Compound & Case & Theory & Remark & Result \\
\hline
H/Si(001)-(2×1), H-covered everywhere but the reaction site & reaction SiH2Cl2(g) → SiH2Cl* + Cl* (dissociative adsorption) at the two atoms of one dimer (bare Si and bare Si), 2.36 nm² cell & transition-state theory on RPBE//r²SCAN+rVV10 & r2SCAN+rVV10 missed its lab check on barriers & log10 of the rate of crossing the barrier in s⁻¹ (from the gas at 1 Torr, per free site, 400 °C) -0.8; log10 of the rate of crossing the barrier in s⁻¹ (from the gas at 1 Torr, per free site, 600 °C) -0.3; log10 of the rate of crossing the barrier in s⁻¹ (from the gas at 1 Torr, per free site, 800 °C) 0.1; log10 of the rate of crossing the barrier in s⁻¹ (from the gas at 1 Torr, per free site, 1000 °C) 0.4 \\
an adlayer of N(CH3)2 on Ni/Si-terminated NiSi(111) & 1.16 nm² cell & r²SCAN+rVV10//rev-vdW-DF2 & not checked against measurements & mean formation energy per adsorbate (0.9 per nm², against CH4(g), NH3(g) and H2(g)) 0.75 eV; mean formation energy per adsorbate (1.7 per nm², against CH4(g), NH3(g) and H2(g)) 0.76 eV; mean formation energy per adsorbate (2.6 per nm², against CH4(g), NH3(g) and H2(g)) 0.76 eV; mean formation energy per adsorbate (3.5 per nm², against CH4(g), NH3(g) and H2(g)) 0.90 eV; mean formation energy per adsorbate (4.3 per nm², against CH4(g), NH3(g) and H2(g)) 1.05 eV; mean formation energy per adsorbate (5.2 per nm², against CH4(g), NH3(g) and H2(g)) 1.25 eV \\